{"formula": "C at the [1-100](11-22) STGB in hcp Ru (tilt axis [1-100], boundary plane (11-22))", "case": "area per solute atom of 0.95 nm²", "xc": "RPBE", "remark": "the same calculation in r2SCAN missed its lab check", "lowest segregation energy, referenced to an interstitial site in bulk Ru (negative values favour segregation) [eV]": -0.79}
{"formula": "C-segregated Ru(0001)/TaN(0001) coincidence interface, with TaN in the WC prototype and N-terminated", "case": "1 solute per 1.01 nm², 16:13 surface unit cell match, twist angle 13.9°, TaN strain 2.2% and 2.2%", "xc": "r2SCAN meta-GGA", "remark": "not checked against measurements; an idealized interface, with no sites tried inside the TaN", "lowest segregation energy, referenced to an interstitial site in bulk Ru (negative values favour segregation) [eV]": -0.62}
{"formula": "carbon at the coincidence-lattice interface between the (0001) face of Ru and the (001) face of TiN", "case": "1 solute per 1.01 nm², 16:11 surface unit cell match, twist angle 4.3°, TiN strain 3.1% and -0.2%", "xc": "RPBE", "remark": "not checked against measurements; an idealized interface, with no sites tried inside the TiN", "lowest segregation energy, referenced to an interstitial site in bulk Ru (negative values favour segregation) [eV]": -0.83}
{"formula": "N impurity at the coincidence-matched Ru(0001)/Ta(110) (bcc) heterointerface", "case": "one solute per 0.76 nm² of interface, lattice-matched at 6:5 surface cells with a 19.5° twist, mismatch strain of 0.2% and -1.8% taken up by Ta", "xc": "GGA-PBEsol", "remark": "not checked against measurements; an idealized interface, with no sites tried inside the Ta", "lowest segregation energy, referenced to an interstitial site in bulk Ru (negative values favour segregation) [eV]": -3.61}